First-principles data

compound	space group	case	theory	remark	result
PtSeTe	Cm	Br substituting for Se (site 2 of 3), 1 in 9	DFT-r2SCAN	doubtful: it includes the strain energy of another functional's geometry	substitution energy 0.48 eV
WMoO6	Pmc21	sheet, 3 layers	rVV10	doubtful	ionization potential 8.86 eV